Hf2Zr2CN3 in P3m1, #156, (0001)-plane biaxial strain: -1.5% by DFT (PBEsol) => calculated band gap 0.00 eV
Fe2CrCSn in P4/mmm, #123 by DFT (PBEsol) => formation energy -0.04 eV/atom
MgTeMoO6 in P21212, #18, (001)-plane biaxial strain: +1% by r²SCAN+rVV10 => longest distance from Mo to its first shell of neighbours 1.866 Å, strain normal to the (001) plane -0.598 %
ruthenium vanadium oxide Ru2VO6 in Cmmm, #65 by DFT (r2SCAN) => volume 10.1 Å³/atom
RbAlSe2O8 in P-3m1, at 8 GPa by DFT-LDA (remark: doubtful) => hole mass (harmonic mean over directions) 2.619 m_e
barium vanadium nitride Ba3VN3 in Cmcm, #63 by DFT (r2SCAN) (remark: doubtful: the gap is so narrow that the bands may be inverted) => mean electron effective mass 0.33 m_e
Li-Zn-Sn compound Li2ZnSn in F-43m, #216 by hybrid DFT (HSE06) => formation energy -0.36 eV/atom
La-Ga compound LaGa in Pm-3m, #221 by HSEsol => calculated band gap 0.00 eV